Calculated properties

Pa3Ge (110) surface [I-42m, No. 121] | r2SCAN meta-GGA | surface energy: 1.35 J/m2
In8Rh8RuNi7Mg8 (301) surface [I-4m2, No. 119], treated as non-magnetic | r2SCAN meta-GGA | surface energy: 1.63 J/m2
TaUC2 (112) surface [Pnma, No. 62] | r2SCAN meta-GGA | surface energy: 2.41 J/m2
BaLiTeF (102) surface [P4/nmm, No. 129] | r2SCAN meta-GGA | surface energy: 0.40 J/m2
L10 NiFe (101) surface | r2SCAN meta-GGA | surface energy: 2.34 J/m2
Sn28O41Se (001) surface [P1, No. 1] | r²SCAN+rVV10 | surface energy: 0.12 J/m2
Pt5Ba (10-10) surface [P6/mmm, No. 191] | r2SCAN meta-GGA | surface energy: 1.46 J/m2
Al2GaMn (111) surface [I4/mmm, No. 139] | r2SCAN meta-GGA | surface energy: 1.03 J/m2
Mo2TiP (210) surface [I-42m, No. 121] | r2SCAN meta-GGA (remark: perhaps lowered by a distortion) | surface energy: 2.30 J/m2
CsNaBa2Hg2Se2S2F2 [C2/m], (010) surface | r²SCAN+rVV10 | surface energy: 0.38 J/m2
La2Sb (110) surface [I4/mmm, No. 139] | r²SCAN+rVV10 | surface energy: 0.89 J/m2
CoFeWTaGeSi (110) surface [P1, No. 1], treated as non-magnetic | r2SCAN meta-GGA (remark: may be polar) | surface energy: 2.97 J/m2